First-principles data

When Ti2NbMo3N6 (space group R3) is calculated with MS-PBEl (remark: doubtful: it includes the strain energy of another functional's geometry), the energy of formation is -0.8 eV/atom.
We ran PBEsol on C16 FeZr2 and found that its energy of formation is -0.2 eV/atom.